Crystal; Symmetry; Method; Result
ScHf3; Pmmn, orthorhombic; r2SCAN; "electrons per atom (filled shells, Sc 3d) 1.8; band centre from the Fermi level (filled shells, Sc 3d) -1.32 eV; electrons per atom (filled shells, Hf 5d) 3.1; band centre from the Fermi level (filled shells, Hf 5d) -1.41 eV"
HfNb3B4; Pmm2; r2SCAN; "electrons per atom (filled shells, Hf 5d) 3.0; band centre from the Fermi level (filled shells, Hf 5d) -2.53 eV; electrons per atom (filled shells, Nb 4d) 4.1; band centre from the Fermi level (filled shells, Nb 4d) -2.61 eV; electrons per atom (filled shells, B 2p) 2.5; band centre from the Fermi level (filled shells, B 2p) -3.83 eV"
Rb2CuIrCl6; P-3m1; r2SCAN+rVV10; "electrons per atom (filled shells, Cl 3p) 5.5; band centre from the valence band top (filled shells, Cl 3p) -4.31 eV"
V2FeGa; F-43m, cubic; r2SCAN; "electrons per atom (filled shells, Ga 4p) 2.8; band centre from the Fermi level (filled shells, Ga 4p) -3.34 eV"